First-principles data

a-InGaZnO (In:Ga:Zn = 1:4:1), O atom (neighbours Ga at 1.90 Å (which has 4 O), Ga at 1.93 Å (5 O), Ga at 2.01 Å (5 O), Zn at 2.05 Å (4 O); 2.34 Å from the defect) at an O vacancy (charge 0; the missing O was bonded to 1 In, 1 Ga and 2 Zn; nearest metals Zn at 1.7 Å, In at 1.7 Å, Zn at 1.8 Å, Ga at 2.4 Å and Ga at 3.6 Å), broadened by 1 eV, energy scale aligned to the experimental peak of ZnO by r²SCAN with half a core hole (remark: such values missed their lab check; a learned potential made the glass) -> onset of the O K-edge absorption (where the cross-section reaches 0.25 Mb) 532.91 eV, centroid of the O K-edge absorption (over 528 to 548 eV) 539.52 eV, peak energy of the O K-edge absorption (1st of 4 peaks) 535.2 eV, peak energy of the O K-edge absorption (2nd of 4 peaks) 537.1 eV, peak energy of the O K-edge absorption (3rd of 4 peaks) 541.8 eV, peak energy of the O K-edge absorption (4th of 4 peaks) 544.4 eV
a-InGaZnO (In:Ga:Zn = 10:1:1), O atom (neighbours Zn at 2.05 Å (which has 4 O), In at 2.21 Å (5 O), In at 2.22 Å (5 O), In at 2.27 Å (5 O); 1.64 Å from the defect) at an O vacancy (charge +2; the missing O was bonded to 2 In and 1 Zn; nearest metals Zn at 1.9 Å, In at 2.2 Å, In at 2.3 Å, In at 3.2 Å and In at 3.5 Å), broadened by 1 eV, energy scale aligned to the experimental peak of ZnO by r²SCAN with half a core hole (remark: such values missed their lab check; a learned potential made the glass) -> onset of the O K-edge absorption (where the cross-section reaches 0.25 Mb) 531.09 eV, centroid of the O K-edge absorption (over 528 to 548 eV) 538.25 eV, peak energy of the O K-edge absorption (1st of 2 peaks) 533.0 eV, peak energy of the O K-edge absorption (2nd of 2 peaks) 538.3 eV
amorphous In-Zn oxide (In:Zn = 5:1), O atom (neighbours Zn at 2.11 Å (which has 5 O), In at 2.14 Å (6 O), In at 2.16 Å (5 O), In at 2.23 Å (6 O)), defect-free, quenched sample 6, 1 eV broadening, energy scale calibrated to ZnO's measured peak by LAK with a full core hole on r²SCAN geometries (remark: such values missed their lab check; a learned potential made the glass) -> onset of the O K-edge absorption (where the cross-section reaches 0.25 Mb) 531.48 eV, centroid of the O K-edge absorption (over 528 to 548 eV) 538.15 eV, peak energy of the O K-edge absorption (1st of 2 peaks) 533.5 eV, peak energy of the O K-edge absorption (2nd of 2 peaks) 537.8 eV
amorphous In-Zn oxide (In:Zn = 1:2), O atom (neighbours Zn at 1.95 Å (which has 4 O), Zn at 2.00 Å (4 O), In at 2.10 Å (5 O), Zn at 2.45 Å (3 O); 3.34 Å from the defect) at an O vacancy (charge 0; the missing O was bonded to 1 In and 2 Zn; nearest metals Zn at 1.6 Å, Zn at 1.6 Å, In at 1.9 Å, Zn at 3.3 Å and Zn at 3.4 Å), 1 eV broadening, energy scale calibrated to ZnO's measured peak by r²SCAN with a full core hole (remark: such values missed their lab check; a learned potential made the glass) -> onset of the O K-edge absorption (where the cross-section reaches 0.25 Mb) 531.59 eV, centroid of the O K-edge absorption (over 528 to 548 eV) 538.16 eV, peak energy of the O K-edge absorption (1st of 2 peaks) 534.6 eV, peak energy of the O K-edge absorption (2nd of 2 peaks) 536.2 eV
a-InGaZnO (In:Ga:Zn = 2:1:2), O atom (neighbours In at 2.06 Å (which has 6 O), In at 2.08 Å (4 O), In at 2.16 Å (5 O)), quenched structure 7, no defects, broadening of 1 eV, energy axis shifted so the ZnO peak matches experiment by LAK with a full core hole on r²SCAN geometries (remark: such values missed their lab check; a learned potential made the glass) -> onset of the O K-edge absorption (where the cross-section reaches 0.25 Mb) 531.26 eV, centroid of the O K-edge absorption (over 528 to 548 eV) 538.19 eV, peak energy of the O K-edge absorption (1st of 3 peaks) 532.7 eV, peak energy of the O K-edge absorption (2nd of 3 peaks) 535.8 eV, peak energy of the O K-edge absorption (3rd of 3 peaks) 539.7 eV
a-InGaZnO (In:Ga:Zn = 2:3:1), O atom (of a hydroxyl; neighbours Ga at 1.88 Å (which has 5 O), In at 2.21 Å (6 O); H at 0.971 Å; 0.97 Å from the defect) at interstitial H (charge +1; as a hydroxyl; nearest metals Ga at 2.4 Å, In at 2.4 Å, Zn at 2.5 Å, Ga at 2.6 Å and Ga at 2.9 Å), broadened by 1 eV, energy scale aligned to the experimental peak of ZnO by r²SCAN with half a core hole (remark: such values missed their lab check; a learned potential made the glass) -> onset of the O K-edge absorption (where the cross-section reaches 0.25 Mb) 534.17 eV, centroid of the O K-edge absorption (over 528 to 548 eV) 540.22 eV, peak energy of the O K-edge absorption (1st of 3 peaks) 536.8 eV, peak energy of the O K-edge absorption (2nd of 3 peaks) 539.6 eV, peak energy of the O K-edge absorption (3rd of 3 peaks) 542.9 eV
a-InGaZnO (In:Ga:Zn = 2:1:3), O atom (neighbours Zn at 1.93 Å (which has 4 O), Zn at 1.95 Å (4 O), Zn at 2.00 Å (4 O), In at 2.22 Å (5 O)), quenched structure 5, no defects, broadening of 1 eV, energy axis shifted so the ZnO peak matches experiment by LAK with a full core hole on r²SCAN geometries (remark: such values missed their lab check; a learned potential made the glass) -> onset of the O K-edge absorption (where the cross-section reaches 0.25 Mb) 531.85 eV, centroid of the O K-edge absorption (over 528 to 548 eV) 538.57 eV, peak energy of the O K-edge absorption (1st of 3 peaks) 534.5 eV, peak energy of the O K-edge absorption (2nd of 3 peaks) 537.4 eV, peak energy of the O K-edge absorption (3rd of 3 peaks) 541.7 eV
amorphous In-Ga oxide (In:Ga = 2:1), O atom (neighbours Ga at 2.07 Å (which has 5 O), In at 2.15 Å (6 O), In at 2.23 Å (5 O), In at 2.30 Å (6 O)), defect-free, quenched sample 5, 1 eV broadening, energy scale calibrated to ZnO's measured peak by r²SCAN with a full core hole (remark: such values missed their lab check; a learned potential made the glass) -> onset of the O K-edge absorption (where the cross-section reaches 0.25 Mb) 531.86 eV, centroid of the O K-edge absorption (over 528 to 548 eV) 538.19 eV, peak energy of the O K-edge absorption (1st of 2 peaks) 534.0 eV, peak energy of the O K-edge absorption (2nd of 2 peaks) 539.4 eV
a-Ga-Zn-O (cation ratio Ga:Zn = 1:1), O atom (neighbours Ga at 1.83 Å (which has 4 O), Ga at 1.92 Å (5 O), Zn at 1.93 Å (5 O)), quenched structure 1, no defects, broadening of 1 eV, energy axis shifted so the ZnO peak matches experiment by LAK with a full core hole on r²SCAN geometries (remark: such values missed their lab check; a learned potential made the glass) -> onset of the O K-edge absorption (where the cross-section reaches 0.25 Mb) 532.30 eV, centroid of the O K-edge absorption (over 528 to 548 eV) 538.90 eV, peak energy of the O K-edge absorption (1st of 3 peaks) 534.7 eV, peak energy of the O K-edge absorption (2nd of 3 peaks) 539.5 eV, peak energy of the O K-edge absorption (3rd of 3 peaks) 544.0 eV
amorphous In-Ga-Zn oxide (In:Ga:Zn = 3:2:1), O atom (neighbours Ga at 1.86 Å (which has 4 O), Zn at 1.92 Å (4 O), In at 2.15 Å (5 O); 2.91 Å from the defect) at an O vacancy (charge 0; the missing O was bonded to 3 In; nearest metals In at 1.7 Å, In at 2.0 Å, In at 2.3 Å, Ga at 3.0 Å and Ga at 3.5 Å), 1 eV broadening, energy scale calibrated to ZnO's measured peak by LAK with a full core hole on r²SCAN geometries (remark: such values missed their lab check; a learned potential made the glass) -> onset of the O K-edge absorption (where the cross-section reaches 0.25 Mb) 531.51 eV, centroid of the O K-edge absorption (over 528 to 548 eV) 538.62 eV, peak energy of the O K-edge absorption (1st of 3 peaks) 535.7 eV, peak energy of the O K-edge absorption (2nd of 3 peaks) 542.1 eV, peak energy of the O K-edge absorption (3rd of 3 peaks) 544.5 eV
melt-quenched amorphous InGaZnO₄ (quench rate 3 K/ps), O atom (of a hydroxyl; neighbours Zn at 2.01 Å (which has 4 O), Zn at 2.03 Å (4 O), In at 2.19 Å (6 O); H at 1.004 Å; 1.0 Å from the defect) at interstitial H (charge +1; as a hydroxyl; nearest metals Zn at 2.4 Å, Zn at 2.4 Å, In at 2.6 Å, Zn at 2.7 Å and In at 2.9 Å), broadened by 1 eV, energy scale aligned to the experimental peak of ZnO by LAK with a full core hole on r²SCAN geometries (remark: such values missed their lab check; a learned potential made the glass) -> onset of the O K-edge absorption (where the cross-section reaches 0.25 Mb) 534.07 eV, centroid of the O K-edge absorption (over 528 to 548 eV) 539.49 eV, peak energy of the O K-edge absorption (the only peak) 538.9 eV
amorphous Ga-Zn oxide (Ga:Zn = 5:1), O atom (neighbours Ga at 1.84 Å (which has 4 O), Ga at 1.98 Å (5 O), Ga at 2.00 Å (5 O)), defect-free, quenched sample 5, 1 eV broadening, energy scale calibrated to ZnO's measured peak by r²SCAN with half a core hole (remark: such values missed their lab check; a learned potential made the glass) -> onset of the O K-edge absorption (where the cross-section reaches 0.25 Mb) 532.64 eV, centroid of the O K-edge absorption (over 528 to 548 eV) 539.08 eV, peak energy of the O K-edge absorption (1st of 2 peaks) 534.4 eV, peak energy of the O K-edge absorption (2nd of 2 peaks) 542.3 eV
a-InGaZnO (In:Ga:Zn = 3:1:1), O atom (neighbours Zn at 1.97 Å (which has 4 O), In at 2.10 Å (5 O), In at 2.20 Å (6 O)), quenched structure 5, no defects, broadening of 1 eV, energy axis shifted so the ZnO peak matches experiment by r²SCAN with half a core hole (remark: such values missed their lab check; a learned potential made the glass) -> onset of the O K-edge absorption (where the cross-section reaches 0.25 Mb) 531.21 eV, centroid of the O K-edge absorption (over 528 to 548 eV) 538.15 eV, peak energy of the O K-edge absorption (1st of 2 peaks) 534.3 eV, peak energy of the O K-edge absorption (2nd of 2 peaks) 538.5 eV
amorphous Ga-Zn oxide (Ga:Zn = 1:2), O atom (of a hydroxyl; neighbours Ga at 1.92 Å (which has 4 O), Zn at 2.08 Å (4 O), Zn at 2.22 Å (5 O); H at 0.970 Å; 0.97 Å from the defect) at interstitial H (charge +1; as a hydroxyl; nearest metals Ga at 2.4 Å, Zn at 2.5 Å, Zn at 2.6 Å, Ga at 2.8 Å and Zn at 3.1 Å), 1 eV broadening, energy scale calibrated to ZnO's measured peak by r²SCAN with half a core hole (remark: such values missed their lab check; a learned potential made the glass) -> onset of the O K-edge absorption (where the cross-section reaches 0.25 Mb) 534.58 eV, centroid of the O K-edge absorption (over 528 to 548 eV) 539.88 eV, peak energy of the O K-edge absorption (the only peak) 537.9 eV
a-InGaZnO (In:Ga:Zn = 1:3:6), O atom (of a hydroxyl; neighbours Zn at 1.99 Å (which has 4 O), Zn at 2.01 Å (4 O), Zn at 2.04 Å (4 O); H at 0.971 Å; 0.97 Å from the defect) at interstitial H (charge +1; as a hydroxyl; nearest metals Zn at 2.5 Å, Zn at 2.5 Å, Zn at 2.6 Å, Ga at 3.1 Å and In at 3.6 Å), broadened by 1 eV, energy scale aligned to the experimental peak of ZnO by r²SCAN with a full core hole (remark: such values missed their lab check; a learned potential made the glass; includes a lasting rearrangement of the glass) -> onset of the O K-edge absorption (where the cross-section reaches 0.25 Mb) 534.00 eV, centroid of the O K-edge absorption (over 528 to 548 eV) 539.60 eV, peak energy of the O K-edge absorption (1st of 3 peaks) 536.0 eV, peak energy of the O K-edge absorption (2nd of 3 peaks) 538.1 eV, peak energy of the O K-edge absorption (3rd of 3 peaks) 546.6 eV
a-Ga-Zn-O (cation ratio Ga:Zn = 2:1), O atom (neighbours Ga at 1.90 Å (which has 4 O), Ga at 1.91 Å (4 O), Ga at 1.92 Å (4 O)), quenched structure 7, no defects, broadening of 1 eV, energy axis shifted so the ZnO peak matches experiment by r²SCAN with half a core hole (remark: such values missed their lab check; a learned potential made the glass) -> onset of the O K-edge absorption (where the cross-section reaches 0.25 Mb) 533.33 eV, centroid of the O K-edge absorption (over 528 to 548 eV) 538.90 eV, peak energy of the O K-edge absorption (1st of 2 peaks) 535.3 eV, peak energy of the O K-edge absorption (2nd of 2 peaks) 536.8 eV